Density: theory against experiment

monoclinic LiBO2. Calculations give 2.24 g/cm³ with DFT (r2SCAN), 2.09 g/cm³ with DFT (PBE), 2.232 g/cm³ with DFT (PBEsol), 2.17 g/cm³ with hybrid DFT (HSE06) and 2.31 g/cm³ with r2SCAN+rVV10. In the lab it is 2.18 g/cm³.

RbMnCl3·2H2O (P-1). Calculations give 2.63 g/cm³ with r2SCAN+U. Measurements give 2.62 g/cm³ (β, X-ray density).

trigonal LuH3. Calculations give 8.61 g/cm³ with DFT (r2SCAN) and 8.48 g/cm³ with hybrid DFT (HSE06). In the lab it is 8.36 g/cm³ (hexagonal).

BaMn2O4(O2)2 (Fddd). Calculations give 4.22 g/cm³ with DFT (r2SCAN) and 3.85 g/cm³ with r2SCAN+U. Experiment gives 3.77 g/cm³ (single crystal, specific gravity) and 3.78 g/cm³ (orthorhombic, pycnometry).

Ba5Sb3 (P63/mcm). Calculations give 5.14 g/cm³ with r2SCAN+rVV10 and 5.03 g/cm³ with DFT (r2SCAN). In the lab it is 5.25 g/cm³ (Mn5Si3 type, X-ray diffraction).

Na2Mo2O7 (Cmce). Calculations give 3.64 g/cm³ with hybrid DFT (HSE06), 3.79 g/cm³ with r2SCAN+rVV10 and 3.71 g/cm³ with DFT (r2SCAN). Experiment gives 3.53 g/cm³ (orthorhombic).

Pr5Si4 (P41212). Calculations give 5.56 g/cm³ with DFT (r2SCAN) and 5.82 g/cm³ with DFT (PBEsol). Experiment gives 5.829 g/cm³ (X-ray).

BaFe2Al9 (P6/mmm). Calculations give 3.837 g/cm³ with DFT (PBEsol), 3.738 g/cm³ with DFT (PBE) and 3.76 g/cm³ with DFT (r2SCAN). Measurements give 3.64 g/cm³ (single crystal, measured density).

TeCl4 (C2/c). Calculations give 3.07 g/cm³ with r2SCAN+rVV10. Experiment gives 3 g/cm³ (298 K) and 3.01 g/cm³ (single crystal).

Na3NbO4 (C2/m). Calculations give 3.87 g/cm³ with DFT (r2SCAN), 3.93 g/cm³ with r2SCAN+rVV10 and 3.84 g/cm³ with hybrid DFT (HSE06). Experiment gives 3.84 g/cm³ (monoclinic).

La3Ni2B2N3 (I4/mmm). Calculations give 7.11 g/cm³ with r2SCAN+rVV10, 7.06 g/cm³ with DFT (r2SCAN), 7.239 g/cm³ with DFT (PBEsol) and 7 g/cm³ with DFT (PBE). Measurements give 6.942 g/cm³ (tetragonal, calculated from X-ray cell).

Na2Ca(PO4)F (P21/c). Calculations give 2.91 g/cm³ with DFT (r2SCAN). Measurements give 2.85 g/cm³ (nacaphite).

CLYC (Cs2LiYCl6). Calculations give 3.3 g/cm³ with DFT (r2SCAN), 3.26 g/cm³ with PBE0, 3.251 g/cm³ with hybrid DFT (HSE06), 3.191 g/cm³ with DFT (PBE), 3.435 g/cm³ with DFT (PBEsol) and 3.4 g/cm³ with r2SCAN+rVV10. Measurements give 3.31 g/cm³.

2H-MoTe2 (P63/mmc). Calculations give 7.66 g/cm³ with rev-vdW-DF2, 7.2 g/cm³ with DFT (r2SCAN), 7.57 g/cm³ with derived from the RPA on the volume (on r2SCAN's orbitals), 7.27 g/cm³ with r2SCANh, 7.72 g/cm³ with vdW-DF3-opt2, 7.88 g/cm³ with vdW-DF-cx, 6.94 g/cm³ with DFT (PBE) and 7.31 g/cm³ with rVV10. In the lab it is 7.7 g/cm³.

Li3PO4 (Pnma). Calculations give 2.445 g/cm³ with DFT (PBEsol), 2.378 g/cm³ with DFT (PBE) and 2.46 g/cm³ with DFT (r2SCAN). Experiment gives 2.45 g/cm³ (orthorhombic (S1_2)).

skutterudite Sn3Ir2Se3 (R-3). Calculations give 8.85 g/cm³ with DFT (r2SCAN) and 8.95 g/cm³ with r2SCAN+rVV10. In the lab it is 9.054 g/cm³ (rhombohedral, calculated from X-ray cell).